Calculated properties

At the GFN1-xTB (tight binding) level, ordered AlP0.5As0.25Sb0.25 [P-42m, no. 111] shows a shear modulus (Hill average) of 23.67 GPa, a Young's modulus (Hill average) of 62.85 GPa, an elastic constant C11 of 87.86 GPa, an elastic constant C12 of 49.54 GPa, an elastic constant C13 of 46.78 GPa and an elastic constant C33 of 84.74 GPa.

According to DFT (LDA), CaF4Pb [P4/mmm, no. 123] has a lowest optical phonon at the zone centre (negative if imaginary) of 108.0 cm⁻¹.

According to DFT-r2SCAN, AlB2-type B2Hf ((0001) in-plane biaxial strain of +2.4%) has a theoretical band gap of 0.00 eV. In the lab, unstrained B2Hf (P6/mmm) shows a band gap of 0 eV (a metal, no gap).

At the SCAN level, TeY [P-6m2, no. 187] ((0001) in-plane biaxial strain of +2.25%) shows a density of states within about 0.2 eV of the Fermi level of 1.343 states/eV per atom, a mean Fermi velocity of 2.730 10⁵ m/s, an energy relative to the unstrained cell of 9.375 meV/atom and a mean in-plane stress, positive in tension of 2.297 GPa.